Relaxed structures from a DFT study of the etch step (*N)ZrF3 + HCl(g) → *NH + ZrClF3(g) (HCl breaking the last Zr-N back bond; once the site has reacted with 2 HF; Zr in place of the reacting Si atom; the site also has a dative bond to *NH2) on β-Si3N4(0001) with 6.0 NH2 and 6.0 NH per nm²

They can include metastable forms, forms that only their symmetry keeps from distorting, and reference structures, such as a clean host or a free molecule. Many lattices were held, and may come from another functional. Learned potentials proposed many of the starting structures, and made any amorphous part.

A slab (1 Cl, 3 F, 46 H, 68 N, 44 Si and 1 Zr atoms), relaxed in r2SCAN+rVV10 with the first 60 atoms held:
163
Lattice="13.1581 0 0 -6.5791 11.3953 0 0 0 25" pbc="T T F"
H 10.907 0.976 6
H 6.859 1.361 6
H 1.971 1.461 6
H 4.328 4.775 6
H 0.28 5.159 6
H 8.55 5.26 6
H -2.251 8.573 6
H 6.859 8.958 6
H 1.971 9.058 6
H 4.546 1.866 6.36
H -0.657 2.727 6.36
H 9.269 3.005 6.359
H -2.033 5.664 6.36
H 5.922 6.525 6.36
H 2.689 6.803 6.359
H 4.546 9.463 6.36
H -0.657 10.323 6.36
H -3.89 10.602 6.359
N 8.772 0 7.197
Si 10.487 0.212 7.197
Si 7.731 1.379 7.197
Si 1.52 2.207 7.197
N -0.203 2.392 7.197
N 4.609 2.426 7.197
N 8.752 2.779 7.197
N 2.193 3.798 7.197
Si 3.908 4.011 7.197
Si 1.152 5.177 7.197
Si 8.099 6.006 7.197
N -1.97 6.225 7.197
N 6.376 6.191 7.197
N 2.173 6.577 7.197
N -4.386 7.597 7.197
Si -2.672 7.809 7.197
Si 7.731 8.975 7.197
Si 1.52 9.804 7.197
N -0.203 9.989 7.197
N 4.609 10.023 7.197
N -4.406 10.375 7.197
N 4.386 0 8.649
N 10.985 1.02 8.649
N 1.97 1.372 8.649
N 6.783 1.406 8.649
Si 5.059 1.591 8.649
Si -1.152 2.42 8.649
Si 9.251 3.586 8.649
N -2.193 3.799 8.649
N 4.406 4.818 8.649
N 0.203 5.205 8.649
N 8.549 5.171 8.649
Si -1.52 5.389 8.649
Si 5.427 6.218 8.649
Si 2.672 7.384 8.649
N 4.386 7.597 8.649
N -2.173 8.617 8.649
N 1.97 8.969 8.649
N 6.782 9.003 8.649
Si 5.059 9.188 8.649
Si -1.152 10.017 8.649
Si -3.908 11.183 8.649
N 8.772 0.005 10.119
Si 10.491 0.199 10.103
Si 7.736 1.393 10.101
Si 1.514 2.218 10.089
N -0.219 2.401 10.11
N 4.625 2.416 10.092
N 8.769 2.792 10.099
N 2.196 3.806 10.14
Si 3.921 3.998 10.106
Si 1.163 5.19 10.098
Si 8.086 6.004 10.1
N -1.957 6.206 10.098
N 6.361 6.184 10.092
N 2.175 6.597 10.099
N 8.775 7.59 10.123
Si -2.665 7.795 10.104
Si 7.74 8.978 10.1
Si 1.504 9.812 10.096
N -0.219 9.987 10.095
N 4.623 10.013 10.096
N -4.393 10.374 10.092
N 2.008 1.351 11.459
N 6.788 1.426 11.548
Si 2.672 7.426 11.549
N 1.957 8.989 11.547
N 10.981 0.997 11.571
Si 5.068 1.58 11.554
Si -1.166 2.4 11.558
Si 9.247 3.601 11.56
N 4.407 4.802 11.559
N 0.218 5.202 11.562
N 8.552 5.18 11.551
Si -1.506 5.389 11.563
Si 5.417 6.204 11.554
N 4.39 7.599 11.64
N -2.166 8.59 11.557
N 6.803 9 11.553
Si 5.09 9.181 11.552
Si -1.161 9.994 11.561
Si -3.901 11.18 11.552
N -2.178 3.791 11.687
N -2.183 11.381 11.656
H 2.265 1.995 12.207
H 0.277 1.331 12.919
N 4.539 2.446 12.928
N 8.732 2.727 12.934
N 6.437 6.223 12.918
N -0.165 9.976 12.944
N 4.586 10.051 12.937
N -4.473 10.374 12.942
Si 10.434 0.189 13.024
Si 7.698 1.364 13.018
Si 3.918 4.038 13.045
Si 1.196 5.201 12.98
Si 8.124 6.024 13.008
N -2.024 6.239 12.952
N 2.16 6.599 12.957
Si -2.671 7.837 13.037
Si 7.724 8.971 13.03
Si 1.526 9.798 13.018
N -0.22 2.224 13.061
N 2.157 11.393 13.13
N -4.375 7.609 13.172
N 2.228 3.887 13.285
H 4.193 1.817 13.649
H -2.549 5.62 13.578
H 2.953 6.501 13.598
H 6.079 6.862 13.628
H 4.205 9.413 13.638
H -0.529 10.622 13.644
H -0.998 2.035 13.717
H 9.424 2.794 13.674
H -3.913 10.577 13.765
N 6.73 1.288 14.433
N 4.42 4.953 14.416
N 8.684 5.188 14.419
H -0.761 5.293 14.356
N -2.229 8.708 14.447
N 6.732 8.865 14.439
N 2.129 9.023 14.434
N 10.827 0.985 14.504
N 0.22 5.043 14.458
H 8.285 4.278 14.604
H 5.406 5.088 14.582
H 1.854 8.074 14.632
H -1.254 8.875 14.645
H 6.088 9.622 14.618
H 6.077 2.02 14.672
F 2.308 1.295 14.773
Zr 1.228 2.912 14.853
H 11.666 0.856 15.052
H 10.057 1.168 15.131
H 0.587 5.63 15.205
H 7.15 0.89 15.261
H 3.934 4.727 15.275
H 8.673 5.755 15.258
H -2.753 8.493 15.283
H 7.236 8.62 15.282
H 2.159 9.595 15.268
F -0.343 2.388 15.925
F 2.245 3.776 16.33
H 3.711 3.103 16.955
Cl 4.898 2.652 17.253

A slab (1 Cl, 3 F, 46 H, 68 N, 44 Si and 1 Zr atoms), relaxed in r2SCAN+rVV10 with the first 60 atoms held:
163
Lattice="13.1581 0 0 -6.5791 11.3953 0 0 0 25" pbc="T T F"
H 10.907 0.976 6
H 6.859 1.361 6
H 1.971 1.461 6
H 4.328 4.775 6
H 0.28 5.159 6
H 8.55 5.26 6
H -2.251 8.573 6
H 6.859 8.958 6
H 1.971 9.058 6
H 4.546 1.866 6.36
H -0.657 2.727 6.36
H 9.269 3.005 6.359
H -2.033 5.664 6.36
H 5.922 6.525 6.36
H 2.689 6.803 6.359
H 4.546 9.463 6.36
H -0.657 10.323 6.36
H -3.89 10.602 6.359
N 8.772 0 7.197
Si 10.487 0.212 7.197
Si 7.731 1.379 7.197
Si 1.52 2.207 7.197
N -0.203 2.392 7.197
N 4.609 2.426 7.197
N 8.752 2.779 7.197
N 2.193 3.798 7.197
Si 3.908 4.011 7.197
Si 1.152 5.177 7.197
Si 8.099 6.006 7.197
N -1.97 6.225 7.197
N 6.376 6.191 7.197
N 2.173 6.577 7.197
N -4.386 7.597 7.197
Si -2.672 7.809 7.197
Si 7.731 8.975 7.197
Si 1.52 9.804 7.197
N -0.203 9.989 7.197
N 4.609 10.023 7.197
N -4.406 10.375 7.197
N 4.386 0 8.649
N 10.985 1.02 8.649
N 1.97 1.372 8.649
N 6.783 1.406 8.649
Si 5.059 1.591 8.649
Si -1.152 2.42 8.649
Si 9.251 3.586 8.649
N -2.193 3.799 8.649
N 4.406 4.818 8.649
N 0.203 5.205 8.649
N 8.549 5.171 8.649
Si -1.52 5.389 8.649
Si 5.427 6.218 8.649
Si 2.672 7.384 8.649
N 4.386 7.597 8.649
N -2.173 8.617 8.649
N 1.97 8.969 8.649
N 6.782 9.003 8.649
Si 5.059 9.188 8.649
Si -1.152 10.017 8.649
Si -3.908 11.183 8.649
N 8.773 0.005 10.12
Si 10.491 0.199 10.103
Si 7.737 1.393 10.101
Si 1.515 2.218 10.089
N -0.218 2.402 10.109
N 4.625 2.416 10.092
N 8.769 2.792 10.099
N 2.197 3.806 10.141
Si 3.921 3.998 10.106
Si 1.163 5.19 10.098
Si 8.086 6.004 10.1
N -1.957 6.206 10.099
N 6.362 6.184 10.092
N 2.175 6.597 10.1
N 8.775 7.59 10.124
Si -2.665 7.795 10.104
Si 7.74 8.978 10.1
Si 1.504 9.812 10.097
N -0.219 9.987 10.095
N 4.623 10.013 10.096
N -4.393 10.374 10.092
N 2.007 1.351 11.459
N 6.788 1.425 11.547
Si 2.672 7.425 11.55
N 1.957 8.988 11.547
N 10.982 0.997 11.571
Si 5.068 1.579 11.554
Si -1.166 2.4 11.557
Si 9.247 3.601 11.561
N 4.408 4.803 11.559
N 0.218 5.201 11.562
N 8.552 5.179 11.551
Si -1.506 5.389 11.564
Si 5.417 6.205 11.554
N 4.39 7.599 11.641
N -2.166 8.591 11.557
N 6.803 9 11.553
Si 5.09 9.182 11.553
Si -1.161 9.994 11.56
Si -3.901 11.18 11.552
N -2.178 3.791 11.688
N -2.183 11.381 11.657
H 2.263 1.995 12.207
H 0.262 1.322 12.929
N 4.542 2.446 12.928
N 8.733 2.727 12.935
N 6.437 6.224 12.918
N -0.165 9.977 12.944
N 4.586 10.052 12.938
N -4.473 10.374 12.942
Si 10.435 0.19 13.024
Si 7.697 1.364 13.016
Si 3.92 4.037 13.044
Si 1.197 5.199 12.981
Si 8.124 6.024 13.008
N -2.024 6.24 12.953
N 2.16 6.598 12.958
Si -2.671 7.837 13.037
Si 7.724 8.971 13.03
Si 1.526 9.798 13.018
N -0.222 2.223 13.063
N 2.158 11.393 13.13
N -4.375 7.609 13.172
N 2.23 3.885 13.284
H 4.196 1.817 13.648
H -2.549 5.622 13.578
H 2.953 6.498 13.598
H 6.079 6.865 13.626
H 4.205 9.414 13.639
H -0.528 10.626 13.642
H -1.003 2.052 13.718
H 9.434 2.778 13.667
H -3.907 10.571 13.763
N 6.729 1.285 14.431
N 4.422 4.951 14.416
N 8.686 5.189 14.417
H -0.762 5.279 14.357
N -2.23 8.71 14.446
N 6.731 8.864 14.439
N 2.128 9.023 14.434
N 10.816 0.992 14.505
N 0.22 5.036 14.459
H 8.301 4.271 14.596
H 5.409 5.091 14.577
H 1.853 8.073 14.631
H -1.254 8.877 14.642
H 6.089 9.623 14.62
H 6.078 2.019 14.672
F 2.33 1.298 14.771
Zr 1.237 2.906 14.851
H 11.66 0.892 15.053
H 10.039 1.138 15.135
H 0.583 5.627 15.205
H 7.153 0.888 15.257
H 3.94 4.722 15.276
H 8.669 5.751 15.26
H -2.751 8.492 15.283
H 7.236 8.618 15.281
H 2.157 9.593 15.269
F -0.329 2.361 15.922
F 2.245 3.775 16.331
H 3.705 3.083 16.961
Cl 4.886 2.626 17.273
